We ran r2SCAN meta-GGA on KTeO2F (Cm, no. 8) and found that its formation energy is -1.71 eV per atom.